When KAgBr3 (space group R3c, No. 161) is calculated with DFT (PBE), the D(E) averaged from about 0.2 eV below to about 0.2 eV above EF is 0.331 states/eV per atom.
When RuCo3Si4 (space group R3, No. 146) (applied [1-100]–[0001] shear of +5.4%) is calculated with DFT (PBEsol), the D(E) averaged from about 0.2 eV below to about 0.2 eV above EF is 0.599 states/eV per atom, the degree of spin polarisation around EF is -31.45 %, the highest spin magnetic moment among all atomic sites is 0.241 μB, the strain energy is 11.37 meV/atom and the shear component of the stress tensor is 6.018 GPa.